{"compound": "InGaZnO4 (amorphous, quench rate = 270 K/ps)", "system": "Ga atom (bonded to 4 O; 2.55 Å from the defect) at interstitial H (charge -1; as H on metal; nearest metals Zn at 1.6 Å, In at 1.8 Å, Ga at 2.5 Å, Zn at 3.0 Å and In at 3.2 Å)", "method": "r2SCAN", "remark": "not checked against measurements; a learned potential made the glass; usually not the lowest form at this charge; without the cell's charged background, about 0.2 eV higher per unit of positive charge; with the core hole its sign may differ", "initial-state Ga 1s binding energy relative to the average for gallium in the defect-free film [eV]": 0.16, "initial-state Ga 1s core-level shift (CLS) from the same atom's binding energy in the pristine structure [eV]": -0.12}